First-principles data

| compound | method | remark | result |
|---|---|---|---|
| single Sc atom on free-standing monolayer 1H-WS2 with a V_WS6 vacancy complex (one W and its six S neighbours missing) | r2SCAN+rVV10 | not checked against measurements; the empty opening is metastable; assumes that the spin changes freely; leaving the opening costs more | ΔE‡ for passage through the sheet, relative to the landing site 0.22 eV |
| Nb adatom on free-standing O-doped 1H-MoTe2 monolayer (one upper-face Te replaced by O) | RPBE on r2SCAN+rVV10 geometries | not checked against measurements; the top is a crossing of two electronic states; a trap on the path costs more to leave; from below, a trap on the path costs more to leave; assumes that the spin changes freely | penetration barrier from above, relative to the landing site 1.78 eV; crossing barrier from the lower face to the upper face, with the landed adatom as initial state 0.58 eV |
| single Pb atom on free-standing monolayer 1H-MoS2 doped with O at both S sites of one column | r2SCAN+rVV10 | not checked against measurements; assumes that the spin changes freely | ΔE‡ for passage through the sheet, relative to the landing site 6.91 eV |
| single Sc atom on Se-deficient freestanding monolayer InSe, one Se atom removed from the top surface | r2SCAN+rVV10 | not checked against measurements | penetration barrier from above, relative to the landing site 0.82 eV; crossing barrier from the lower face to the upper face, with the landed adatom as initial state 0.64 eV |
| one Cd atom on free-standing monolayer InSe with one Se vacancy in the upper face | rev-vdW-DF2 on r2SCAN+rVV10 geometries | not checked against measurements | penetration barrier from above, relative to the landing site 1.29 eV; crossing barrier from the lower face to the upper face, with the landed adatom as initial state 1.18 eV |
| one O atom on free-standing graphene with a six-atom hole (one ring) whose 6 rim atoms each carry one F | rev-vdW-DF2 on r2SCAN+rVV10 geometries | r2SCAN+rVV10 missed the one such barrier measured; only between two bound sites, not for getting free; partly strain, at r2SCAN+rVV10's lattice constant | activation barrier for migration from the landing site through the 2D layer 0.92 eV |
| one H atom on free-standing graphene with a single C vacancy whose 3 rim atoms are replaced by N | r2SCAN+rVV10 | r2SCAN+rVV10 missed the one such barrier measured; the atom falls into the opening, which then holds it; leaving the opening costs more | activation barrier for migration from the landing site through the 2D layer 0.00 eV |
| one F atom on free-standing graphene with a single C vacancy whose 3 rim atoms are replaced by N | RPBE-D3(0) on r2SCAN+rVV10 geometries | r2SCAN+rVV10 missed the one such barrier measured; the atom probably desorbs more easily than it passes; partly strain, at r2SCAN+rVV10's lattice constant | activation barrier for migration from the landing site through the 2D layer 4.07 eV; permeation barrier from the most stable adsorption site 4.07 eV |
| single V atom on freestanding 1T-PtS2 monolayer with two S vacancies at nearest sites on opposite faces | r2SCAN+rVV10 | not checked against measurements; may not be converged; the empty opening is metastable; a trap on the path costs more to leave | ΔE‡ for passage through the sheet, relative to the landing site 0.53 eV |
| single Re atom on suspended single-layer 1H-MoSe2 with one V_Se in the top face | r2SCAN+rVV10 | not checked against measurements; the top is a crossing of two electronic states; from below, a trap on the path costs more to leave; assumes that the spin changes freely | penetration barrier from above, relative to the landing site 3.72 eV; crossing barrier from the lower face to the upper face, with the landed adatom as initial state 0.20 eV |